Simulation summary

Task: estimate the DFT-r2SCAN result for a fluorine interstitial neighboring gallium-site calcium in wurtzite gallium(III) nitride [No. 186] (in its lowest form at each charge) (remark: not checked against measurements).
Answer: transition level above valence band (-1/-2) 0.91 eV, pressure coefficient of the transition level's height above the valence band (-1/-2) 8 meV/GPa and pressure coefficient of the transition level's depth below the conduction band (-1/-2) 28 meV/GPa